r2SCAN molecular dynamics gives the recoil ejection of SiO from the surface of Si0.5Ge0.5(100)-(2×1), with one H on each dimer atom, then modified (added O: 6.5 per nm²) (kick along the outward normal to the group SiO as a whole with ligands that it shared with its neighbours, which has 2 Si-Si, 1 Si-Ge and 1 O-Si bonds to the surface and whose Si lies 3.56 Å below the highest atom, 1.22 nm² cell at 0 K, one trajectory after a recoil of 11.18 eV) a greatest force pulling the SiO back of 6.12 eV/Å, a rise of the SiO at the greatest force of 0.87 Å, an angle of its flight from the normal (as the SiO comes clear) of 8 degrees, a kinetic energy of its lateral motion (as the SiO comes clear) of 0.02 eV, a kinetic energy of its rotation and vibration (as the SiO comes clear) of 0.07 eV and a kinetic energy of the slab (as the SiO comes clear) of 2.04 eV.
PBEsol on HSE06 geometries gives a Rh interstitial (Rh_i) in α-gallium mononitride (charge +1, spin 1, about C3v symmetry, nucleus: Rh with 6 N at 2.22 to 2.43 Å and 6 Ga at 2.29 to 2.61 Å, part of the defect and with the most spin) a net spin on the atom (in its Voronoi cell) of 1.240 electrons.
PBEsol on HSE06 geometries predicts that Hf on the Al site (Hf_Al) in wurtzite aluminium nitride (charge 0, spin 1/2, about Cs symmetry, nucleus: Al with 4 N at 1.87 to 1.90 Å, 5.33 Å from the atom with the most spin, mean of 2 alike) (remark: the isotropic part lacks core polarization) has an isotropic ²⁷Al hyperfine coupling a of 30.9 MHz and an axial ²⁷Al hyperfine coupling b (A∥ = a + 2b) of 0.98 MHz.
RPBE//r2SCAN+rVV10 predicts that the etch step (*O)Si(CH3)3 + HF(g) + NH3(g) → *OH + NH3(g) + SiF(CH3)3(g) (HF breaking the last Si-O back bond, with NH3 as the proton's relay) on α-cristobalite SiO2(101) surface with 2.4 trimethylsiloxy groups/nm² and 2.4 OH/nm² (1.63 nm² cell) (remark: not checked against measurements; a proton is already shared or passed in the adsorbed state) has a co-adsorption energy of both molecules before reaction (negative if bound) of -0.52 eV.
TASK gives O vacancy with added S near the amorphous HfO2/amorphous In2O3 interface (5.4 Å into the amorphous HfO2 from interface 1) (remark: one site in one model; shallow levels aren't counted; the defect moves or rebonds away from this site; includes a wider rearrangement of the stack; a more oxidized form may be more stable; its depth differs with its charge) a stable charge with the Fermi level at the VBM of amorphous In2O3 of 6 e and a stable charge with the Fermi level at the CBM of amorphous In2O3 of 0.00 e.
HSE predicts that La on Hf's site next to Y on Hf's site in HfZrO4 (space group Pc) (polar orthorhombic phase, Hf and Zr in alternate (001) planes, charge -1, spin 1/2, about C1 symmetry, nucleus: Zr with 7 O at 2.03 to 2.28 Å, 2.07 Å from the atom with the most spin) (remark: this charge is never the stable one) has a quadrupole coupling eQVzz/h of ⁹¹Zr of -16.6 MHz, a field-gradient asymmetry η of 0.65, a net spin on the atom (in its Voronoi cell) of -0.015 electrons, a net s spin on the atom (in its PAW sphere) of -0.003 electrons, a net p spin on the atom (in its PAW sphere) of -0.001 electrons and a net d spin on the atom (in its PAW sphere) of -0.011 electrons.
B3LYP-D4/C-PCM gives the second intermediate in the aqueous cleavage of the Si-O bond of Si(NH2)(OH)2-OSiH3 (a cluster model of silicon oxynitride) by HO2⁻ (keeping its O-O bond) (3 further explicit waters, etchant at 1 mol/L, associative path; at this point: adduct) a Si-O distance (bond to the leaving group) of 1.683 Å.
LAK on r2SCAN geometries predicts that a Zn atom (bonded to 4 O at 1.95 to 2.01 Å) in amorphous ternary oxide containing gallium and zinc in a mole ratio of 1 to 1 (defect-free, quenched sample 5) (remark: such values missed their lab check; a learned potential made the glass) has a quadrupole coupling C_Q of ⁶⁷Zn of 33.0 MHz.
rev-vdW-DF2 gives the bond-breaking step CFO* → CF* + O* on oxygen-precovered ruthenium (0001), 9.8 O nm⁻² (1.02 nm² cell) (remark: this method missed its lab check on clean surfaces' barriers; the barrier may be too high, as the path starts above the reactants' lowest state; the layer rearranges into a higher form than its reference, and a lower one may exist) an activation barrier from the adsorbed reactant of 1.65 eV, a reverse activation barrier from the separately adsorbed products of 1.56 eV and an energy of the transition state less that on the clean surface, both relative to the gas of 1.08 eV.
RPBE//rev-vdW-DF2 predicts that the elementary step CoI2* → CoI* + I* at the Co/Si-terminated (110) surface of CoSi2 (remark: DFT didn't follow the whole path) has an activation barrier from the adsorbed reactant of 0.09 eV.
HSE06-D3(BJ)//r2SCAN+rVV10 gives the etch step (*N)2Si(OH)2 + H2O(g) + H2O(g) → (*N)Si(OH)3 + *NH + H2O(g) (H2O breaking the Si-N back bond, with a second H2O as the proton's relay; once the site has reacted with 1 H2O; the site also has a dative bond to *NH2) on β-Si3N4(0001) slab capped with 6.0 NH2/nm² and 6.0 NH/nm² (1.50 nm² cell) (remark: not checked against measurements; includes the relief of any strain from the step before; other bonds change too) a reaction energy (from the separated reactants to the separated products) of -0.99 eV and a reaction energy (from the separated reactants to the adsorbed products, before desorption) of -1.71 eV.
binary-encounter-Bethe (BEB) theory on G0W0 levels//ωB97X-D3(BJ) gives gaseous BCl2Br (name: bromodichloroborane) (remark: not checked against measurements) an electron-impact ionization rate coefficient (Maxwellian electrons, kT = 2 eV) of 2.2e-16 m³/s, an electron-impact ionization rate coefficient (Maxwellian electrons, kT = 3 eV) of 2.2e-15 m³/s, an electron-impact ionization rate coefficient (Maxwellian electrons, kT = 5 eV) of 1.6e-14 m³/s and an electron-impact ionization rate coefficient (Maxwellian electrons, kT = 10 eV) of 8.7e-14 m³/s.
binary-encounter-Bethe (BEB) theory on G0W0 levels//ωB97X-D3(BJ) predicts that gaseous Te(NEt2)(OH) (name: (diethylamido)(hydroxo)tellurium) (remark: not checked against measurements) has a total electron-impact ionization cross section at 8 eV of 0.0105 Å², a total electron-impact ionization cross section at 10 eV of 0.803 Å², a total electron-impact ionization cross section at 12 eV of 1.78 Å², a total electron-impact ionization cross section at 15 eV of 4.13 Å², a total electron-impact ionization cross section at 20 eV of 8.86 Å² and a total electron-impact ionization cross section at 30 eV of 15.5 Å².
HSE predicts that a vacancy of Si next to interstitial Li in diamond cubic Si (space group Fd-3m) (in its lowest form at each charge) (remark: the spin is unsure; it may have changed its form) has a change in formation energy at a hydrostatic volume change of -1.5% (charge +1, Fermi level at the valence band top) of 34 meV, a change in formation energy at -2% biaxial strain in the (001) plane in the most favourable orientation (charge +1, Fermi level at the valence band top) of -113 meV and a change in formation energy at -1% strain under uniaxial stress along [110] in the most favourable orientation (charge +1, Fermi level at the valence band top) of 1 meV.
rev-vdW-DF2 gives the reaction (MeCp)* → cyclo[C(CH2)CHCHCHCH]* + H* on Si-terminated HfSi(210) (axes b < c < a) (remark: this method missed its lab check) an activation barrier from the adsorbed reactant of 1.03 eV.
rev-vdW-DF2//r2SCAN+rVV10 gives the reaction AlMe3 → AlMe2* + Me* (dissociative adsorption) on bare Ni(111) surface (0.83 nm² cell) (remark: not checked against measurements) an adsorption energy before reaction (negative if bound) of -1.44 eV and a reaction energy (from the separated reactants to the product) of -1.80 eV.
r²SCAN predicts that Re at the Σ5 (001) twist boundary in face-centred cubic Rh (most stable site, one solute atom per 0.72 nm²) has a shortest Re-Rh distance from the solute of 2.60 Å, a Bader charge of the Re solute of 0.67 e and a Voronoi volume of the Re solute of 13.4 Å³.
HSE predicts that N on O's site next to S on O's site in monoclinic HfO2 (space group P21/c) (in its lowest form at each charge) (remark: not checked against measurements) has a relaxation volume (charge -1, Fermi level at the valence band top) of 6.4 Å³, a relaxation volume (charge -1, Fermi level at the conduction band bottom) of 6.3 Å³, a slope of the formation energy with tensile biaxial strain in the (001) plane (charge -1, Fermi level at the valence band top) of -339 meV/% and a slope of the formation energy with tensile strain under uniaxial stress along [100] (charge -1, Fermi level at the valence band top) of -67 meV/%.
PBEsol on r2SCAN geometries predicts that vacancy-mediated migration of Sn in vanadium(III) nitride (space group P-6m2) (on N's site, paired with a vacancy of N) (remark: not checked against measurements; a structure wasn't relaxed in its final electronic state) has a solute-vacancy binding energy (positive if they attract) of 0.75 eV.
CCSD(T)//ωB97X-D3(BJ) gives the gas-phase dissociative electron attachment e⁻ + VHEt3 → VHEt2 + C2H5⁻ (remark: not checked against measurements; some of this molecule's thresholds have a large triples correction) a thermochemical threshold energy at 0 K of 2.19 eV.
PBEsol on HSE06 geometries gives Ni on Zr's site in monoclinic ZrO2 (space group P21/c) (charge -1, spin 1/2, about C1 symmetry) a net spin on all the Ni atoms of 0.77 electrons, a net spin on all the O atoms of 0.21 electrons and a net spin on all the Zr atoms of 0.02 electrons.
B3LYP-D4/C-PCM with no outer waters gives the [Sn(SO4)2]²⁻ anion in water (distorted pyramidal, with the ion at the apex, singlet, ligand bound by 4 sulfuryl O; ligand, in any protonation state: sulfate) a highest harmonic wavenumber of 1168 cm-1.
r2SCAN with half a core hole gives a hydroxyl's O at interstitial H (charge +1) in amorphous ternary oxide containing indium and zinc in a mole ratio of 2 to 1 (remark: such values missed their lab check; a learned potential made the glass; some sites aren't minima in HSE06; some sites include a lasting rearrangement of the glass) an onset of the O K-edge absorption (where the cross-section reaches 0.25 Mb, with 1 eV broadening, calibrated to ZnO's measured peak, mean over 32 sites) of 533.28 eV, an onset of the O K-edge absorption (where the cross-section reaches 0.25 Mb, with 1 eV broadening, calibrated to ZnO's measured peak, lowest of 32 sites) of 532.27 eV, an onset of the O K-edge absorption (where the cross-section reaches 0.25 Mb, with 1 eV broadening, calibrated to ZnO's measured peak, highest of 32 sites) of 534.12 eV, a scatter (1σ) of the onset of the O K-edge absorption (over 32 sites) of 0.41 eV, an onset of the O K-edge absorption (where the cross-section reaches 0.25 Mb, with 1 eV broadening, calibrated to ZnO's measured peak, mean over the 5 sites where it's bonded to 2 In) of 532.81 eV and an onset of the O K-edge absorption (where the cross-section reaches 0.25 Mb, with 1 eV broadening, calibrated to ZnO's measured peak, mean over the 10 sites where it's bonded to 2 In and 1 Zn) of 533.35 eV.
rev-vdW-DF2 predicts that an ordered monolayer of the phosphonic acid C7H9O3P (R-PO(OH)2 → RPO3H* + ½ H2, R = benzyl) on pristine Ta(110) (4.35 molecules per nm², 2 per cell) (remark: this kind of calculation missed its lab check) has a monolayer thickness (from the uncoated surface's top atom to the molecules', not counting H) of 8.0 Å.
rev-vdW-DF2 gives the dissociation of adsorbed CH3N(CH3)CH2CH2NCH into adsorbed CH3N(CH3)CH2CH2N and CH on the Al-terminated Ni2Al3(10-11) surface (remark: not checked against measurements) a reaction energy (each species adsorbed separately) of -1.42 eV.
r²SCAN predicts that one fluorine atom introduced into the amorphous Ta50N32O18 structure (in one cell, at the highest saddle of the easiest endless path, with nearby atoms O 2.14, Ta 2.20, O 2.33, O 2.34, Ta 2.35, Ta 2.41 Å away) (remark: a learned potential made the glass) has a Bader charge of F of -0.77 e, a rough partial volume of F of 6.4 Å³ and a largest displacement of a host atom (one of O) of 1.40 Å.
BEEF-vdW on rescaled rev-vdW-DF2 geometries gives inward migration of O at the N-terminated (10-11) surface of ε-TaN (the most weakly bound atom of an adsorbed layer of 9.5 O atoms/nm² (8 per cell), with the others left on the surface, from its most stable site on the surface to that up to 2.15 Å deep) (remark: not checked against measurements; the layer reconstructs the surface, and other reconstructions may be lower; metastable, as a structure with a displaced host atom lies lower; the highest saddle may be that of a move along the surface; the saddle leads to a state with a displaced host atom) an overall barrier (without zero-point energy) of 2.15 eV.
r2SCAN with semicore states gives an O atom (bonded to 1 In and 2 Ga at 1.84 to 2.13 Å) in amorphous ternary oxide containing indium and gallium in a mole ratio of 1 to 5 (defect-free, quenched sample 5) (remark: such values missed their lab check; a learned potential made the glass) a quadrupole coupling C_Q of ¹⁷O of 5.58 MHz.
r²SCAN predicts that O vacancy with added Cl near the amorphous SiO2/amorphous InGaZnO4 interface (5.6 Å into the amorphous SiO2 from interface 1) (remark: one site in one model; not checked against measurements) has a binding energy (positive if bound) relative to a free Cl atom (charge +1 before and after) of 4.84 eV.
GGA-PBEsol predicts that an isolated Cu atom on Pt(111) precovered with 1/4 monolayer of S (remark: not checked against measurements; the added element's arrangement is assumed) has a hopping diffusion barrier in the easiest direction of 0.326 eV.
DD-PBE0 on HSE06 geometries gives Te on the O site (Te_O) in c-diindium trioxide (charge +1, spin 1/2, about C1 symmetry) (remark: this charge is never the stable one) a net spin on all the In atoms of 0.13 electrons, a net spin on all the O atoms of 0.51 electrons and a net spin on all the Te atoms of 0.35 electrons.
CCSD(T)//ωB97X-D3(BJ) predicts that the gas-phase protolysis Si(OCH3)4 + N2H4 → Si(NHNH2)(OCH3)3 + CH3OH has a reaction enthalpy at 298 K of 51.5 kJ/mol.